{"formula": "zinc-blende BP", "sg": "F-43m", "case": "C on B's site, charge +1, no free-carrier scattering, 1e20 defects/cm³", "xc": "HSE06 (partly with r²SCAN force constants) + T-matrix and Boltzmann transport", "remark": "the same calculation in r2SCAN missed its lab check on dopants that give free carriers", "phonon thermal conductivity degradation (T = 300 K) [%]": 6.5, "300 K thermal resistivity rise due to defects [m K/kW]": 0.13}
{"formula": "amorphous form of InGaZnO₄", "case": "O atom (neighbours Ga at 1.82 Å (which has 4 O), Zn at 1.98 Å (4 O), In at 2.10 Å (5 O)), defect-free, quenched sample 6, 1 eV broadening, energy scale calibrated to ZnO's measured peak", "xc": "r²SCAN with half a core hole", "remark": "not checked against measurements; a learned potential made the glass", "O K-edge XANES peak height (absolute cross section, peak 1 of 3) [Mb]": 1.10, "oxygen K-edge photoabsorption cross section at peak 2 of 3 [Mb]": 1.13, "photoabsorption cross-section σ at the 3rd of 3 O K-edge peaks [Mb]": 0.78}
{"formula": "amorphous oxide of Ga and Zn in the atomic ratio 1:5", "case": "random atom, defect-free", "xc": "LAK ΔSCF on r²SCAN geometries", "remark": "not checked against measurements; a learned potential made the glass", "avg. ΔBE(Ga 2p) (4 sites, vs. mean Ga BE of the defect-free film) [eV]": -0.08, "E_b(Ga 2p, lowest of 4 sites) − E_b(Ga 2p, defect-free film mean) [eV]": -0.30, "Ga 2p BE shift vs. the defect-free film's Ga mean (highest of 4 sites) [eV]": 0.10, "1σ spread of the Ga 2p core-level binding-energy shift over 4 sites [eV]": 0.20, "avg. ΔBE(O 1s) (16 sites, vs. mean O BE of the defect-free film) [eV]": 0.14, "E_b(O 1s, lowest of 16 sites) − E_b(O 1s, defect-free film mean) [eV]": -0.29}
{"formula": "wurtzite GaN doped with 8.33% Y on the cation sites", "case": "(0001) film at +3% biaxial strain, one quasi-random Ga44Y4N48 cell, uniform polarization reversal through the layered hexagonal structure", "xc": "r²SCAN+rVV10", "remark": "not checked against measurements", "barrier height for polarization switching [meV per formula unit]": 373.6, "ΔE between final and initial polarization states, E_final − E_initial, with dopants kept on their original sites [meV per formula unit]": 0.4}